formula; system; functional; remark; E_LUMO − E_vac of the slab after reaction, with any gaseous byproduct removed [eV]
otherwise adsorbate-free Si(001)(2×1) whose topmost atomic layer is Ge; "reaction Ga(C2H5)2* → GaC2H5* + H* + C2H4(g) (β-hydride elimination; the group's β H atom goes to a surface Ge atom that is three or more bonds from its site) at the two atoms of one dimer (Ge-Ga(C2H5)2 and Ge-H), lateral cell size 2.36 nm²"; r²SCAN+rVV10; "its k-points omit Γ, so the gap may be too wide; the surface rearranged as it relaxed"; -4.21
Si(100)-(2×1):H (one H per dimer atom); reaction Si-H* + SiH3(NiPr2) → Si-NiPr2* + SiH4 (ligand's swap with surface hydrogen), lateral cell size 1.18 nm²; r²SCAN+rVV10; its k-points omit Γ, so the gap may be too wide; -3.06
a-SiO2 slab with a surface OH concentration of 4.1 per nm²; "reaction O-H* + O-La(C5H5)2* → (O)2La(C5H5)* + CpH (later ligand exchange; following O-H* + LaCp3 → O-La(C5H5)2* + CpH; the grafted La is bonded to one O and two OH of the surface), lateral cell size 1.45 nm²"; HSE06-D3(BJ)//r²SCAN+rVV10; one patch of a glass that a learned potential made; -1.99